Computed values

Calculations on Ti2TaCu3 [Pmmm] (on the lattice of Ti2TaAl3) with HSE yield a computed band gap of 0.00 eV.